With r²SCAN with HSE06 band edges, we obtain for interstitial B in MgAl2O4 spinel in Fd-3m (with the pure elements as reservoirs) (remark: a lower state may be missing; an unsure finite-size correction; not checked against measurements) a formation energy ΔEf with the Fermi level at the center of the bandgap of 3.71 eV and a stable charge state q at midgap EF of 3 e.
With r²SCAN with HSE06 band edges, we obtain for interstitial Cl (Cl_i) in macedonite (PbTiO3) (with the pure elements as reservoirs) (remark: a lower state may be missing; the guest may have taken a host atom's site; not checked against measurements) a formation energy ΔEf with the Fermi level at the center of the bandgap of 2.29 eV and a stable charge state q at midgap EF of -1 e.
Calculations on Y at the Mg position (YMg) in rutile MgF2 (with the pure elements as reservoirs) with hybrid DFT (HSE06) (remark: a hybrid suits this metal reservoir poorly; not checked against measurements) yield a formation energy ΔEf with the Fermi level at the center of the bandgap of -1.94 eV, a stable charge state q at midgap EF of 1 e, an E_f(q = +1, EF = E_VBM) of -6.67 eV and an E_f(q = 0, EF = E_VBM) of 2.08 eV.
With hybrid DFT (HSE06), we obtain for interstitial Fe (Fe_i) in 2H-WSe2 in P63/mmc (with the pure elements as reservoirs) (remark: a lower state may be missing; a hybrid suits this metal reservoir poorly; not checked against measurements) a formation energy ΔEf with the Fermi level at the center of the bandgap of 2.05 eV, a stable charge state q at midgap EF of 1 e, an E_f(q = +2, EF = E_VBM) of 1.27 eV, an E_f(q = +1, EF = E_VBM) of 1.30 eV and an E_f(q = 0, EF = E_VBM) of 2.71 eV.
With hybrid DFT (HSE06), we obtain for interstitial H in Al7BN8 in Cm (an ordered alloy, with the pure elements as reservoirs) (remark: a lower state may be missing; not checked against measurements) a formation energy ΔEf with the Fermi level at the center of the bandgap of -0.19 eV, a stable charge state q at midgap EF of 1 e, an E_f(q = +1, EF = E_VBM) of -2.71 eV and an E_f(q = -1, EF = E_VBM) of 4.22 eV.
Calculations on a substitutional B dopant (BGe) in diamond-cubic Ge in Fd-3m (with the pure elements as reservoirs) with hybrid DFT (HSE06) (remark: an unsure finite-size correction; not checked against measurements) yield a formation energy ΔEf with the Fermi level at the center of the bandgap of 0.75 eV, a stable charge state q at midgap EF of -1 e and an E_f(q = -1, EF = E_VBM) of 1.13 eV.
Calculations on interstitial Si in wurtzite CdS in P63mc (with the pure elements as reservoirs) with hybrid DFT (HSE06) (remark: a lower state may be missing; not checked against measurements) yield a formation energy ΔEf with the Fermi level at the center of the bandgap of 2.28 eV, a stable charge state q at midgap EF of 2 e, an E_f(q = +2, EF = E_VBM) of 0.05 eV and an E_f(q = 0, EF = E_VBM) of 3.83 eV.
Calculations on H at the O position (HO) in rutile TiO2 in P42/mnm (with the pure elements as reservoirs) with r²SCAN with HSE06 band edges (remark: not checked against measurements) yield a formation energy ΔEf with the Fermi level at the center of the bandgap of 3.10 eV and a stable charge state q at midgap EF of 1 e.
Calculations on a Gd-for-Ge substitution in alpha-GeTe in R3m (with the pure elements as reservoirs) with rev-vdW-DF2 with HSE06 band edges (remark: the guest's 4f shell is frozen; not checked against measurements) yield a formation energy ΔEf with the Fermi level at the center of the bandgap of -2.34 eV and a stable charge state q at midgap EF of 1 e.
Calculations on interstitial Cu (Cu_i) in α-TeO2 (with the pure elements as reservoirs) with hybrid DFT (HSE06) (remark: a lower state may be missing; not checked against measurements) yield a formation energy ΔEf with the Fermi level at the center of the bandgap of 1.25 eV, a stable charge state q at midgap EF of 1 e, an E_f(q = +2, EF = E_VBM) of -2.42 eV, an E_f(q = +1, EF = E_VBM) of -0.85 eV and an E_f(q = -1, EF = E_VBM) of 4.88 eV.
With r²SCAN with HSE06 band edges, we obtain for Ru at the B position (RuB) in cubic BAs (with the pure elements as reservoirs) (remark: not checked against measurements) a formation energy ΔEf with the Fermi level at the center of the bandgap of 2.76 eV and a stable charge state q at midgap EF of 1 e.
With rev-vdW-DF2 with HSE06 band edges, we obtain for P at the Te position (PTe) in alpha-As2Te3 (on the 4i site with 3 As neighbours at a mean 2.80 Å, with the pure elements as reservoirs) (remark: not checked against measurements) a formation energy ΔEf with the Fermi level at the center of the bandgap of 0.66 eV and a stable charge state q at midgap EF of -1 e.